Cd4Se3S (P-43m), Cl substituting for S, 1 in 4
functional: LDA
remark: doubtful: it includes the strain energy of another functional's geometry
ΔE_sub: 0.46 eV

ScAlN2 (P3m1)
functional: GGA-PBEsol
atomic volume: 12.3 Å3/atom

Na6S2O8FCl (Fm-3m)
functional: GGA-PBE
calculated widest DOS gap near the Fermi level E_F: 4.854 eV
calculated HOMO-LUMO gap: 4.854 eV

(100)-oriented Hg4ZnTe5 surface (I-4m2), 4.6 Å slab
functional: LDA
ionization potential (IP): 5.30 eV